Q: What does ωB97M-V/SMD//B3LYP-D4 give for the first transition state in the aqueous cleavage of the Si-Si bond of SiH2(OH)-SiH(SiH3)2 (a cluster model of silicon) by OH⁻ (3 further explicit waters, etchant at 1 mol/L, direct path with no adduct; at this point: Si-O forms, Si-Si breaks and H transfer)?
A: The Wiberg bond order between the central Si and the leaving Si is 0.82, the net atomic charge of the silicon centre from intrinsic atomic orbitals is 0.97 e, the leaving Si atom charge (IAO) is -0.10 e and the bond order (Wiberg) of the nascent Si–O bond is 0.24.

Task: estimate the ωB97M-V/SMD//B3LYP-D4 result for the TS2 structure for aqueous-phase Si–O scission of Si(OH)₂F-OSi(OH)₃ (a molecular model of SiO₂) by the OH⁻ anion (2 further explicit waters, etchant at 1 mol/L, associative path; at this point: Si-O breaks).
Answer: Si(central)–O(leaving) Wiberg index 0.21, net atomic charge of the silicon centre from intrinsic atomic orbitals 1.94 e and leaving O atom charge (IAO) -1.07 e